DFT (r2SCAN) run on cubic Ba6VO8 [Fm-3m] (remark: the magnetic order is undecided) finished: largest atomic magnetic moment = 0.82 μ_B, spontaneous magnetization = 0.00 T, energetic preference for ferromagnetism over the lowest-lying alternative ordering = -1 meV per magnetic atom
DFT (r2SCAN) run on cubic Ti2VPd [Fm-3m] finished: ΔHf = -0.3 eV atom⁻¹
r²SCAN for the defects, against the other code's G0W0 band edges run on triclinic Zn6VO4(PO4)3 [P1] finished: p-type doping limit above the G0W0 VBM = 2.70 eV
DFT (r2SCAN) run on Zr6Ir7Ga16 [Fm-3m], (100) surface finished: specific surface energy = 1.6 J/m^2
band alignment in G0W0 (on r²SCAN's bands) run on orthorhombic Al2Te3(001) [Pmmn] finished: E_vac − E_VBM (G0W0, lowest-energy surface) = 5.58 eV, G0W0 electron affinity = 3.85 eV
rev-vdW-DF2 run on LiHf3S6 [P-31m] finished: mean atomic volume = 21 Å³/atom
DFT (r2SCAN) run on GaAl2P3 [Pmn21] finished: B0 = 90 GPa
DFT (r2SCAN) run on trigonal Hf15Ti16FeAl16 [P-3m1], spin-restricted finished: ΔHf = -0.3 eV atom⁻¹
DFT (r2SCAN) run on cubic UNi4Pt [F-43m], neutral nickel vacancy (V_Ni) finished: M_tot(with vacancy) − M_tot(pristine) = -0.44 μ_B
DFT (r2SCAN) run on tetragonal GdTaRu2 [P4/mmm] finished: mean atomic volume = 18 Å³/atom
the study of a defect (r²SCAN+rVV10, against HSE06's band edges) run on cubic ordered Mg0.25Cd0.75Te [P-43m], aluminum in an interstitial position (Al_i) finished: E_form (mid-gap Fermi level, growth conditions favoring the defect) = 1.94 eV, interstitial formation energy at mid-gap (elemental reference) = 1.94 eV
band alignment (HSE06, as a correction to r²SCAN+rVV10) run on cubic GaAs(110) finished: band-edge margin for hydrogen production at pH 7 with the HSE06 hybrid functional = 0.36 eV, HSE06 driving force for water oxidation at pH 7 = 0.01 eV, limiting overpotential available for splitting neutral water on the most stable crystal face at the HSE06 level = 0.01 eV